* polar orthorhombic (Pca21) ZrO2, (011) film at 0% biaxial strain, single domain, axis 1 the long one and 3 along the polarization as counted from fluorite: DFT-PBEsol (remark: not checked against measurements) elastic constant C11 368 GPa, elastic constant C22 376 GPa, elastic constant C33 364 GPa, elastic constant C23 126 GPa, elastic constant C13 113 GPa, elastic constant C12 147 GPa